Simulation summary

crystal & case & method & average DOS within approximately ±0.2 eV of the Fermi level [states/eV per atom] \\
\hline
NbRuS$_4$ & two-dimensional crystal & PBE & 0.323 \\